Calculated properties

Task: estimate the DFT-HSE06 result for the Si-for-C substitution in the near-interface region of the Al2O3/4H-SiC(0001) stack (depth 3.2 Å in 4H-SiC from interface 2, C-face (000-1) 4H-SiC/Al2O3, 4-fold Si-coordinated site) (remark: one site in one model; a metastable level; this method missed its lab check).
Answer: Et − Ev (-1/-2), a-Al2O3 4.36 eV and trap depth below the conduction band of amorphous Al2O3, -1/-2 transition 1.08 eV

Q: What does TASK give for an O vacancy with added H near the interface of amorphous Al2O3 on amorphous SiO2 (1.2 Å into the amorphous Al2O3 from interface 2) (remark: one site in one model; a metastable level in HSE06; the passivant doesn't stay bonded at the defect; includes a wider rearrangement of the stack; the same calculation in HSE06 missed its lab check)?
A: The Et − Ev (+2/+1), a-Al2O3 is 0.59 eV.

Q: What does DFT-HSE06 give for an In vacancy near the Al2O3/cation-terminated In0.5Ga0.5As(001) interface (6.4 Å into the In0.5Ga0.5As from interface 2, the lower cation-terminated (001) face of In0.5Ga0.5As against Al2O3, at a site bonded to 4 As) (remark: one site in one model; the defect moves or rebonds away from this site; this method missed its lab check)?
A: The Et − Ev (+1/-2), a-Al2O3 is 2.35 eV and the trap depth below the conduction band of amorphous Al2O3, +1/-2 transition is 3.09 eV.

Q: What does DFT-HSE06 give for a silicon vacancy close to the Si(001)/Al2O3 interface (8.6 Å into the Si from interface 2, the lower (001) face of Si against Al2O3, at a site bonded to 4 Si) (remark: one site in one model; a broken-symmetry spin state; this method missed its lab check)?
A: The Et − Ev (0/-1), a-Al2O3 is 4.09 eV and the trap depth below the conduction band of amorphous Al2O3, 0/-1 transition is 1.35 eV.